Calculated properties

Crystal & Space group & Method & Remark & Result \\
\hline
Rb2PBr5 & I4mm, No. 107 & rMGGAC & - & hole effective mass mh* harmonically averaged over directions 2.376 m₀ \\
KRb3Sr4Bi3As & I4mm, No. 107 & DFT-PBEsol & doubtful & hole effective mass mh* harmonically averaged over directions 0.873 m₀ \\
Rb2MgSiTe4 & I-42m, No. 121 & DFT-r2SCAN & doubtful & hole effective mass mh* harmonically averaged over directions 1.137 m₀ \\
CaRuCdH6 & Cm & DFT-r2SCAN & doubtful & hole effective mass mh* harmonically averaged over directions 8.206 m₀ \\
Cd2GeSe4 & I-4, No. 82 & HLE17 & doubtful & hole effective mass mh* harmonically averaged over directions 0.485 m₀ \\
Cu2InBSe4 & I-4, No. 82 & HSEsol & - & hole effective mass mh* harmonically averaged over directions 0.311 m₀ \\
NaBaAgSnTe4 & I-4, No. 82 & TASK & - & hole effective mass mh* harmonically averaged over directions 1.506 m₀ \\
ordered Cs0.5Rb0.5LiZnS2 & C2, No. 5 & r2SCAN+SOC & - & hole effective mass mh* harmonically averaged over directions 0.734 m₀ \\
SrCa2O3 & Immm, No. 71 & DFT-PBEsol & - & hole effective mass mh* harmonically averaged over directions 1.177 m₀; isotropic shear modulus μ (Hill approximation) 26.91 GPa; Hill-averaged Young's modulus 73.23 GPa; Voigt-Reuss-Hill Poisson ratio ν_VRH 0.361; polycrystalline longitudinal sound velocity 5.662 km s⁻¹ \\
Ag2NaInI4 & P2/m, No. 10 & DFT (LDA) & doubtful & hole effective mass mh* harmonically averaged over directions 0.376 m₀ \\
Pb2Zn3S2Se3 & R3m, No. 160 & DFT-PBEsol & - & hole effective mass mh* harmonically averaged over directions 0.533 m₀ \\
NaRhSe2 & R3m, No. 160 & DFT-PBEsol & - & hole effective mass mh* harmonically averaged over directions 1.488 m₀; isotropic shear modulus μ (Hill approximation) 22.78 GPa; Hill-averaged Young's modulus 60.59 GPa; elastic constant C11 120.0 GPa; elastic constant C12 45.72 GPa \\